Calculated properties

crystal, case, method, remark, final-state contribution to the Al 2p3/2 core-level shift relative to the substrate peak [eV]
F-covered AlN(0001) (3 F per 4 topmost Al), "surface Al atom (bonded to 3 N and F; 1.8 Å below the adsorbate-free surface's top heavy atom) beside intact adsorbed H2O, θ = 1.00 nm⁻²", r2SCAN ΔSCF on r2SCAN+rVV10 geometries, "its lab check passed, but had no case like this; the slab has an unscreened polarization field; a bond of the surface opens", 0.28